Simulation summary

* cubic Rh (Fm-3m), (111) cleavage through a layer of substitutional Se on Rh sites, 4.0 Se atoms/nm² (1 per 4 primitive surface cells), charge-neutral supercell, cleaved between atomic layers 2.19 Å apart: PBEsol on rescaled r2SCAN geometries (remark: the same calculation in r2SCAN missed its lab check; may be of another magnetic state) relaxed ΔW_sep per Se atom (bulk-to-surface E_seg, negative if embrittling) -1.90 eV, relative shift of the relaxed separation work from the pure-crystal value -25.0 %